{"compound": "FeTl3S4", "space_group": "C2, monoclinic", "method": "HSE06", "calculated smallest direct gap [eV]": 1.84}
{"compound": "Rb4Pt3S5", "space_group": "R3c", "method": "HSE06", "calculated smallest direct gap [eV]": 2.72}
{"compound": "IrC3O3Cl", "space_group": "Pma2, orthorhombic", "method": "HSE06", "calculated smallest direct gap [eV]": 1.46}
{"compound": "Sn2ZnO3", "space_group": "Cmc21, orthorhombic", "method": "HSE06", "calculated smallest direct gap [eV]": 3.11, "calculated energy gap including spin-orbit interaction [eV]": 2.81, "D_calc [g cm⁻³]": 5.42, "decomposition energy (negative if stable) [meV/atom]": 68}
{"compound": "ReTe2", "space_group": "P-1", "method": "HSE06", "calculated smallest direct gap [eV]": 1.14}
{"compound": "YAsO3", "space_group": "P41212, tetragonal", "method": "HSE06", "calculated smallest direct gap [eV]": 4.39, "calculated energy gap including spin-orbit interaction [eV]": 4.37}
{"compound": "SmScS3", "space_group": "Pnma", "method": "HSE06+D3", "remark": "4f levels left out", "calculated smallest direct gap [eV]": 0.96}
{"compound": "wurtzite-derived TiZnN2", "method": "HSE06", "calculated smallest direct gap [eV]": 3.98}
{"compound": "MgLaP2", "space_group": "P21/c, monoclinic", "method": "HSE06", "calculated smallest direct gap [eV]": 0.97}
{"compound": "SnZn2BeP2Te2", "space_group": "P-4m2, tetragonal", "method": "HSE06", "calculated smallest direct gap [eV]": 1.61}
{"compound": "Li2Nb2Rh2TlIn", "space_group": "P-4m2", "method": "HSE06", "calculated smallest direct gap [eV]": 1.42, "calculated energy gap including spin-orbit interaction [eV]": 1.09}
{"compound": "ZnBeSe2", "space_group": "I-42d", "method": "HSE06", "calculated smallest direct gap [eV]": 3.60, "D_calc [g cm⁻³]": 4.86, "decomposition energy (negative if stable) [meV/atom]": 13}